First-principles data

gas-phase reaction Ti(C5Me5)(OMe)3 + NH3 → Ti(NH2)(OMe)3 + C5Me5H | transition-state theory on r2SCAN-D4//PBE0-D3(BJ) (remark: not checked against measurements; the barrier from the reactants' complex may be much higher) | log10 of the rate per molecule in s⁻¹ under 100 Pa of the co-reactant (200 °C) -12.0 | log10 of the rate per molecule in s⁻¹ under 100 Pa of the co-reactant (300 °C) -9.5 | log10 of the rate per molecule in s⁻¹ under 100 Pa of the co-reactant (400 °C) -7.7
the gas-phase reaction SeH2 + H2O → SeH(OH) + H2 | transition-state theory on ωB97M-V//PBE0-D3(BJ) (remark: not checked against measurements; the barrier from the reactants' complex may be much higher) | log10 of the rate per molecule in s⁻¹ under 100 Pa of the co-reactant (200 °C) -37.3 | log10 of the rate per molecule in s⁻¹ under 100 Pa of the co-reactant (300 °C) -30.1 | log10 of the rate per molecule in s⁻¹ under 100 Pa of the co-reactant (400 °C) -25.1